Calculated properties

HSE06 run on LaCr₂Si₂C [No. 123], neutral V(La), 24-atom supercell (remark: doubtful: the cells may be in different spin or electronic states, so their differences needn't come from the stated change) finished: density of states within about 0.4 eV of the Fermi level = 0.284 states/eV per atom
r²SCAN run on Mg₃Cu₈In [No. 8] finished: density of states within about 0.4 eV of the Fermi level = 0.381 states/eV per atom
HSE06+D3(BJ) run on PtSeTe [No. 156], neutral V(Se) (site 4 of 5), 45-atom supercell finished: density of states within about 0.4 eV of the Fermi level = 0.288 states/eV per atom
HSEsol run on Ca₂PdNi₃As₄ [No. 115], neutral Pd(Ca), 30-atom supercell finished: density of states within about 0.4 eV of the Fermi level = 0.426 states/eV per atom
AM05 run on CaRh₂Ge₂ [No. 129], neutral V(Ca), 30-atom supercell finished: density of states within about 0.4 eV of the Fermi level = 0.456 states/eV per atom
r2SCAN+rVV10 run on CuNi₂TeO₆ [No. 146], neutral V(Ni) (site 2 of 2), 40-atom supercell (remark: doubtful: the run may have ended in a false, metastable or unconverged electronic or spin state) finished: density of states within about 0.4 eV of the Fermi level = 0.278 states/eV per atom, spin polarisation near the Fermi level = -20.41 %, net spin moment of the cell = 3.737 μB
r2SCAN+D3(BJ)-ATM run on Cu2AsO4 [I41/amd] finished: density of states within about 0.4 eV of the Fermi level = 0.296 states/eV per atom, spin polarisation near the Fermi level = -99.00 %, largest spin moment on one atom = 0.391 μB
LDA run on Sc3Te4 [Cmmm], neutral Te vacancy (4-fold site), 28-atom cell finished: density of states within about 0.4 eV of the Fermi level = 0.572 states/eV per atom
HISS run on Mg₂La₃In [No. 12] finished: density of states within about 0.4 eV of the Fermi level = 0.783 states/eV per atom
PBEsol run on ScV₂AlO₆ [No. 146], neutral v(V) (site 2 of 2), 40-atom supercell finished: density of states within about 0.4 eV of the Fermi level = 0.427 states/eV per atom, spin polarisation near the Fermi level = 98.15 %, net spin moment of the cell = 11 μB, largest spin moment on one atom = 1.415 μB
optB88-vdW run on Ta₁₇VN₉ [No. 8] finished: density of states within about 0.4 eV of the Fermi level = 0.405 states/eV per atom
LDA run on ScTaRuIr [No. 216] finished: density of states within about 0.4 eV of the Fermi level = 0.847 states/eV per atom
PBEsol run on HfTaMn₂ [No. 225] finished: density of states within about 0.4 eV of the Fermi level = 0.843 states/eV per atom, spin polarisation near the Fermi level = -17.83 %, largest spin moment on one atom = 0.300 μB
r2SCAN+D3(BJ)-ATM run on tetragonal ZnV₂O₄, Cu(Zn), 1/4 substitution (remark: not the ground state) finished: density of states within about 0.4 eV of the Fermi level = 0.499 states/eV per atom, spin polarisation near the Fermi level = 99.54 %, net spin moment of the cell = 15 μB, largest spin moment on one atom = 1.561 μB
r²SCAN run on Mn₆BGe₂ [No. 189], neutral V(Mn) (14-fold site), 27-atom supercell finished: density of states within about 0.4 eV of the Fermi level = 0.519 states/eV per atom, spin polarisation near the Fermi level = -43.99 %, net spin moment of the cell = 54.05 μB, largest spin moment on one atom = 3.539 μB
LDA run on HfZrGa2 [C2] finished: density of states within about 0.4 eV of the Fermi level = 0.600 states/eV per atom
r²SCAN run on Sr2Mg5Si3 [P4mm] finished: density of states within about 0.4 eV of the Fermi level = 0.245 states/eV per atom
HSE06 run on CoPt3Cu2 [Pmm2], neutral Co-on-Pt antisite (next to 4 Co, 1 Cu and 7 Pt), 36-atom cell finished: density of states within about 0.4 eV of the Fermi level = 0.412 states/eV per atom, spin polarisation near the Fermi level = -11.43 %, net spin moment of the cell = 18.35 μB, largest spin moment on one atom = 2.469 μB
r²SCAN run on ScHfPtPd [F-43m], neutral Pt vacancy, 32-atom cell finished: density of states within about 0.4 eV of the Fermi level = 0.789 states/eV per atom
rSCAN run on Ni₄GeSi [No. 99], neutral V(Ni) (5-fold site), 24-atom supercell finished: density of states within about 0.4 eV of the Fermi level = 0.305 states/eV per atom
r2SCAN+SOC run on YRh₂As₂ [No. 129], neutral Rhᵢ, 30-atom supercell finished: density of states within about 0.4 eV of the Fermi level = 0.514 states/eV per atom
HSE06 run on Ta₂Nb₂V₃C₇ [No. 166], Si(C) (next to 6 V), x_Si = 4.76% finished: density of states within about 0.4 eV of the Fermi level = 0.358 states/eV per atom
r2SCAN-L run on V6GeSb [Pm-3] finished: density of states within about 0.4 eV of the Fermi level = 1.141 states/eV per atom
PBEsol run on AgCuGa₄ [No. 123], Mg(Ag), 1/4 substitution finished: density of states within about 0.4 eV of the Fermi level = 0.309 states/eV per atom
vdW-DF-cx run on C15 NbCr2 [Fd-3m], Cu substituting for Nb, 1 in 8 finished: density of states within about 0.4 eV of the Fermi level = 0.949 states/eV per atom
r2SCAN+rVV10 run on NaCu₄S₄ [No. 164] finished: density of states within about 0.4 eV of the Fermi level = 0.261 states/eV per atom
OFR2 run on Ti₆Ga₂C [No. 123], neutral Cᵢ, 36-atom supercell finished: density of states within about 0.4 eV of the Fermi level = 0.872 states/eV per atom
HISS run on Co₂AuSi₄ [No. 166], Ag(Au), 1/4 substitution finished: density of states within about 0.4 eV of the Fermi level = 0.279 states/eV per atom
LDA run on RhPtCuAl [No. 216] finished: density of states within about 0.4 eV of the Fermi level = 0.423 states/eV per atom
mBEEF run on ZrIrCo [No. 74] finished: density of states within about 0.4 eV of the Fermi level = 1.087 states/eV per atom
HISS run on Rb2NbBr2I4 [C2/m], Te substituting for I (3-fold site), 1 in 16 finished: density of states within about 0.4 eV of the Fermi level = 0.222 states/eV per atom
MS-B86bl run on Ce₂TeSeF₂ [No. 99] finished: density of states within about 0.4 eV of the Fermi level = 1.058 states/eV per atom, spin polarisation near the Fermi level = 99.52 %, largest spin moment on one atom = 0.953 μB